formula  symmetry  method  remark  alloy formation enthalpy from the Cm parent compounds Li₂PbGeS₃Se and Li₂PbGeTe₃Se [meV per atom]
GeLi₂PbS₂SeTe  Cm, no. 8  DFT (PBEsol)  doubtful: the cell and its end members may not have kept one structure  12.12